Computed values

Task: estimate the GGA-PBEsol result for the ZrTiN(100) surface [Pmn2_1] (6.3 Å film).
Answer: work function φ 3.12 eV

Task: estimate the HISS result for the SnGeSSe(100) surface [Pmmn] (4.0 Å film).
Answer: computed minimum direct band gap 2.260 eV

Q: What does HSE give for the CoPt3Cu2(110) surface [Pmm2] (6.5 Å film) (remark: doubtful: it includes the strain energy of another functional's geometry)?
A: The E_surf is 1.46 J m-2.

Task: estimate the optB88-vdW result for BaAuIn2Ge [I4mm].
Answer: DOS near EF (about ±0.2 eV) 0.331 states/eV per atom

Task: estimate the HSE result for a substitutional Re impurity at the Mo site in Hf2MoFe3 [R-3m] (1 in 4) (remark: not the ground state; doubtful: it includes the strain energy of another functional's geometry).
Answer: substitutional energy -0.81 eV

Task: estimate the r2SCAN+SOC result for the neutral Te vacancy (site 1 of 2) in La4AsTe3 [R-3m] (32-atom cell, from the pure elements) (remark: doubtful: it includes the strain energy of another functional's geometry).
Answer: formation enthalpy 4.41 eV

Q: What does HSE12 give for the RuPt5(101) surface [P4/mmm] (8.0 Å film)?
A: The work function φ is 5.38 eV.

Q: What does HSE give for the Zr4InSiC2(11-20) surface [P-6m2] (6.6 Å film)?
A: The DOS near EF (about ±0.2 eV) is 0.525 states/eV per atom.

Task: estimate the r²SCAN result for the La6Co2N(110) surface [C2/m] (3.7 Å film).
Answer: DOS near EF (about ±0.2 eV) 1.007 states/eV per atom

Q: What does GGA-PBEsol give for the (100) surface of Ir8Ni3 [C2/m] (8.1 Å film)?
A: The computed band gap is 0.00 eV.

Task: estimate the HSEsol result for the neutral I vacancy in ZrCl2I2 [P2/c] (30-atom cell).
Answer: computed gap between the highest occupied and lowest unoccupied levels 1.473 eV, total spin magnetic moment of the cell 1 μ_B and maximum local spin moment 0.402 μ_B

Q: What does BEEF-vdW give for LaY2ScO6 [Cm] (remark: doubtful: it includes the strain energy of another functional's geometry)?
A: The E_f is -3.52 eV atom⁻¹.

Q: What does PET-OMat-S (machine-learned potential) give for SrAg2Zn2 [P4/nmm]?
A: The E_f is -0.23 eV atom⁻¹.

Q: What does vdW-DF-cx give for TiPdNiGa [F-43m]?
A: The DOS near EF (about ±0.2 eV) is 0.847 states/eV per atom and the mean magnitude of the group velocity on the Fermi surface is 2.802 10⁵ m/s.

Q: What does HSE give for Ag2CdSiSTe3 [P1]?
A: The E_f is -0.32 eV atom⁻¹.

Task: estimate the GGA-PBEsol result for Na2AgCl3 [Fmmm].
Answer: mean atomic volume 21.2 Å³ per atom

Task: estimate the r2SCAN+SOC result for the Au2Ag2SnBi(100) surface [I4mm] (8.3 Å film) (remark: doubtful: it includes the strain energy of another functional's geometry).
Answer: E_surf 0.71 J m-2

Q: What does r2SCAN+rVV10 give for a neutral Rh-on-Al antisite (next to 6 Al, 3 Co, 1 Cu and 1 Rh) in RhCoCu2Al6 [P3m1] (30-atom cell)?
A: The DOS near EF (about ±0.4 eV) is 0.425 states/eV per atom.

Task: estimate the BLYP result for HfCoAl [P-62m].
Answer: DOS near EF (about ±0.2 eV) 0.711 states/eV per atom

Q: What does PET-OMat-S (machine-learned potential) give for Zr2Sn [I4/mcm] (remark: without LO-TO splitting)?
A: The highest phonon wavenumber at q = 0 (without LO–TO splitting) is 245 cm^-1.

Q: What does AM05 give for a substitutional Fe impurity at the Co site in RhCoAl2 [Fm-3m] (1 in 8)?
A: The substitutional energy is 0.23 eV.

Q: What does MACE-MPA-0 (machine-learned potential) give for Cu2MgZnP4O14 [C2]?
A: The mean atomic volume is 11.3 Å³ per atom.

Q: What does r²SCAN give for N substituting for S (site 1 of 3) in BaCaGeS4 [P21/m] (1 in 16)?
A: The substitutional energy is 3.45 eV.

Task: estimate the PBEsol+D3 result for Ba2Ga2Al2Se7S [Cm].
Answer: computed band gap 1.93 eV

Task: estimate the GGA-PBEsol result for a neutral Ir-on-Ta antisite in TaIrRh [P63/mmc] (36-atom cell, from the pure elements).
Answer: formation enthalpy 2.80 eV

Task: estimate the r2SCAN+D4 result for Ga2Si2O7 [C2/m].
Answer: average electron effective mass 0.40 m0

Task: estimate the GGA-PBEsol result for a neutral Ni-on-Ge antisite in SrNi2Ge [P6_3/mmc] (32-atom cell, from the pure elements).
Answer: formation enthalpy 1.65 eV

Q: What does LDA give for a substitutional K impurity at the W site in WAlO4 [Cmmm] (1 in 4)?
A: The DOS near EF (about ±0.4 eV) is 0.061 states/eV per atom.

Task: estimate the HSE result for a neutral Nb-on-Mo antisite in TiNbMo2N4 [P-6m2] (32-atom cell, from the pure elements) (remark: doubtful: it includes the strain energy of another functional's geometry).
Answer: formation enthalpy -1.42 eV

Q: What does GGA-PBEsol give for the neutral Au vacancy (site 2 of 3) in Au5In [P2/m] (36-atom cell)?
A: The DOS near EF (about ±0.4 eV) is 0.311 states/eV per atom.

Task: estimate the GGA-PBEsol result for a substitutional Ga impurity at the Hg site in HgPo [P3_121] (1 in 12).
Answer: computed gap between the highest occupied and lowest unoccupied levels 0.000 eV

Task: estimate the WC result for Mg2ZnCdS3Se [Amm2].
Answer: E_f -1.01 eV atom⁻¹